Q: What does DFT (LDA) give for Cd2SSe [Amm2]?
A: The density of states within about 0.2 eV of the Fermi level is 0.081 states/eV per atom.

Q: What does r2SCAN+rVV10 give for Ga2Al2N3As [P3m1, trigonal] (uniaxial strain ε = +2% along [11-20])?
A: The density of states within about 0.2 eV of the Fermi level is 0.122 states/eV per atom.

Q: What does WC give for LiPtAl2 [Fm-3m, cubic]?
A: The density of states within about 0.2 eV of the Fermi level is 0.240 states/eV per atom and the mean Fermi velocity is 10.04 10⁵ m/s.

Q: What does DFT-r2SCAN give for ThCo2Ge2 [P4/nmm] (spins alternating (110) planes)?
A: The density of states within about 0.2 eV of the Fermi level is 0.781 states/eV per atom, the spin polarisation near the Fermi level is 2.04 % and the energy relative to the ferromagnetic start is 0.00 meV per Co atom.

Q: What does AM05 give for PdCuAl2 [P-3m1, trigonal] (fixed AuCuAl2 cell)?
A: The density of states within about 0.2 eV of the Fermi level is 0.472 states/eV per atom and the mean Fermi velocity is 8.107 10⁵ m/s.

Task: estimate the DFT-PBEsol result for B27 TiSi.
Answer: density of states within about 0.2 eV of the Fermi level 0.886 states/eV per atom

Task: estimate the RPBE result for FeB-type HfSi [Pnma, orthorhombic] (-1.2% (100) biaxial strain).
Answer: density of states within about 0.2 eV of the Fermi level 0.220 states/eV per atom

Task: estimate the vdW-DF2 result for Ag2NiSn [P4/nmm, tetragonal] (+1% (110) biaxial strain).
Answer: density of states within about 0.2 eV of the Fermi level 0.461 states/eV per atom